Computed values

- GaAlP2 (space group R3m), (11-20) surface, 7.8 Å film: HSE06@PBE ionization energy 6.04 eV
- PbCdTe₂ (space group R3m, rhombohedral), freestanding sheet, 3 layers: r²SCAN (remark: doubtful) ionization energy 5.04 eV
- GaAlN₂ (space group P3m1, trigonal), (112̄0) facet, 9.5 Å film: r²SCAN ionization energy 6.07 eV
- PbSnSSe (space group R3m, rhombohedral), (112̄0) facet, 4.3 Å film: DFT-LDA ionization energy 5.04 eV
- hafnium zirconate (space group Pmmn, orthorhombic), (100) facet, 3.6 Å film: HSE06@PBE ionization energy 7.27 eV
- Al₃Ga₃As₄Sb₂ (space group Cm, monoclinic), (010) facet, 18.8 Å film: HSE06@PBE ionization energy 5.00 eV
- Ga₃SbTe₆, freestanding sheet: GGA-PBE (remark: doubtful) ionization energy 4.85 eV
- WMoTe4 (space group C2/m), sheet, 1 layer: PBE0@PBE ionization energy 5.26 eV